Compound & Symmetry & Case & Functional & Result \\
\hline
Ag$_2$S$_3$Si & Cmc2$_1$ & (100) facet, AgS termination above SiS & DFT (r2SCAN) & tensile surface stress τ averaged over in-plane directions 0.2 N/m \\
CdGeSr & Pnma & (101) facet, SrGe termination above Sr & DFT (r2SCAN) & vacuum work function 2.73 eV \\